Simulation summary

RPBE run on undercoordinated Si atom with three O neighbours near the interface in model 2 of SiO2 on Si(001), 2.6 Å into the amorphous SiO2 from interface 1, total charge 0, reaction: Si• + NH3 → Si-NH2 + H (remark: one path at one site in one model; the released atom ends up bonded, not free; an end point may not be fully relaxed; a higher saddle may be missing; more than one step, with one saddle converged; not checked against measurements) finished: saddle-point energy relative to the neutral dangling bond and NH3 at infinite separation = 1.48 eV